Pb4Ir2Pt2C3N [Fmmm] was studied in r²SCAN, where its density of states within about 0.4 eV of the Fermi energy equals 0.360 states/eV per atom. Within PBEsol, SrEuIr4Ge4 [Cmmm] is found to have a density of states within about 0.4 eV of the Fermi energy of 0.866 states/eV per atom, a spin polarization near the Fermi level of 65.16 %, a G_H of 77.27 GPa, a Hill-averaged Young's modulus of 192.0 GPa, a maximum zone-centre vibrational frequency of the computational cell of 262.7 cm^-1 and a maximum spin magnetic moment on a single atom of 6.727 μ_B. Within rMS-RPBEl, SnPt2S2Te4 [C2/m] is found to have a density of states within about 0.4 eV of the Fermi energy of 0.263 states/eV per atom. Within vdW-DF2, Ga2Al4N3As3 [P3m1] is found to have a density of states within about 0.4 eV of the Fermi energy of 0.097 states/eV per atom. ordered Zr0.5Ti0.5Zn5 [C2/m] was studied in HSE06, where its density of states within about 0.4 eV of the Fermi energy equals 0.350 states/eV per atom, its G_H equals 50.98 GPa, its Hill-averaged Young's modulus equals 128.8 GPa, its maximum zone-centre vibrational frequency of the computational cell equals 247.1 cm^-1, its Poisson's ratio ν_H in the Hill approximation equals 0.263 and its v_L (polycrystal) equals 4.746 km/s. Within HSE06, Ru2Rh4In5Ga [I4mm] (uniaxial [110] strain of +3%, laterally clamped) is found to have a density of states within about 0.4 eV of the Fermi energy of 0.235 states/eV per atom, an E_strained − E_unstrained of 11.25 meV/atom and a uniaxial stress (tension positive) of 7.390 GPa. MgInZr8Ag2 [I4/mmm] was studied in r2SCAN-L, where its density of states within about 0.4 eV of the Fermi energy equals 0.879 states/eV per atom. Within r2SCAN+D3(BJ), TaSn3Se8 [P2/m] is found to have a density of states within about 0.4 eV of the Fermi energy of 0.193 states/eV per atom. Ta8Co3C [P422] was studied in r2SCAN+rVV10, where its density of states within about 0.4 eV of the Fermi energy equals 0.774 states/eV per atom. Within rSCAN, Y2SiTe [C2/m] is found to have a density of states within about 0.4 eV of the Fermi energy of 0.272 states/eV per atom. ordered Ga0.6Al0.4Bi [C2] was studied in r2SCAN+D4, where its density of states within about 0.4 eV of the Fermi energy equals 0.048 states/eV per atom. Within PBEsol, NiAu5Pd2 [C222] is found to have a density of states within about 0.4 eV of the Fermi energy of 0.863 states/eV per atom, a G_H of 45.10 GPa, a Hill-averaged Young's modulus of 125.2 GPa, a maximum zone-centre vibrational frequency of the computational cell of 202.6 cm^-1, a formation energy referenced to the I4/mmm phases of Ni3Pd and Au3Pd of 46.33 meV/atom and a Poisson's ratio ν_H in the Hill approximation of 0.389.